Within B2GP-PLYP-D3(BJ)//ωB97X-D3(BJ), the gas-phase dissociative ionization e⁻ + SiCl3(NHMe) → SiCl3⁺ + NHMe + 2 e⁻ (remark: not checked against measurements) is found to have a thermochemical threshold energy at 0 K of 12.25 eV.
the gas-phase ion-pair formation e⁻ + GaMe2(NCO) → GaMe(NCO)⁺ + CH3⁻ + e⁻ was studied in B2GP-PLYP-D3(BJ)//ωB97X-D3(BJ) (remark: not checked against measurements), where its thermochemical threshold energy at 0 K equals 10.11 eV.
the SbCl₂(NH₃) + Cl⁺ + 2e⁻ channel in the electron ionization of gas-phase SbCl₃(NH₃) was studied in PBE0-D3(BJ)//ωB97X-D3(BJ) (remark: not checked against measurements), where its thermochemical threshold energy at 0 K equals 16.42 eV.
Within CCSD(T)//ωB97X-D3(BJ), the gas-phase dissociative ionization e⁻ + ZnH(vinyl) → ZnH + C2H3⁺ + 2 e⁻ (remark: not checked against measurements) is found to have a thermochemical threshold energy at 0 K of 12.22 eV.
the gas-phase ion-pair formation e⁻ + ZrCl4(py) → ZrCl3(py)⁺ + Cl⁻ + e⁻ (py: pyridine) was studied in PBE0-D3(BJ)//ωB97X-D3(BJ) (remark: not checked against measurements), where its thermochemical threshold energy at 0 K equals 6.76 eV.
the gas-phase dissociative ionization e⁻ + GeMe3(SiCl3) → GeMe3⁺ + SiCl3 + 2 e⁻ was studied in B2GP-PLYP-D3(BJ)//ωB97X-D3(BJ) (remark: not checked against measurements), where its thermochemical threshold energy at 0 K equals 9.65 eV.
Within B2GP-PLYP-D3(BJ)//ωB97X-D3(BJ), dissociative ionization of gaseous MoO₂HCl by electron impact to give rearranged MoO₂H⁺, neutral Cl and 2 outgoing electrons (remark: not checked against measurements) is found to have a thermochemical threshold energy at 0 K of 12.82 eV.
the gas-phase dissociative electron attachment e⁻ + Ga(SiMe3)Cl2 → Ga(SiMe3)Cl⁻ + Cl was studied in ωB97M-V//ωB97X-D3(BJ) (remark: not checked against measurements), where its thermochemical threshold energy at 0 K equals 2.57 eV.
Within r2SCAN-D4//ωB97X-D3(BJ), the gas-phase ion-pair formation e⁻ + TiCl2(OH)2 → TiCl2(OH)⁺ + OH⁻ + e⁻ (remark: not checked against measurements) is found to have a thermochemical threshold energy at 0 K of 11.18 eV.
Within ωB97M-V//ωB97X-D3(BJ), dissociative electron attachment to gas-phase ReO₂(OH) producing ReO₂⁻ and OH (remark: not checked against measurements) is found to have a thermochemical threshold energy at 0 K of 2.64 eV.
the reaction CFBrI(g) + e⁻ → CFBr⁻(g) + I(g) was studied in B2GP-PLYP-D3(BJ)//ωB97X-D3(BJ) (remark: not checked against measurements), where its thermochemical threshold energy at 0 K equals 0.02 eV.
Within CCSD(T)//ωB97X-D3(BJ), the reaction SiH₂FBr(g) + e⁻ → SiH₂Br⁻(g) + F(g) (remark: not checked against measurements) is found to have a thermochemical threshold energy at 0 K of 4.54 eV.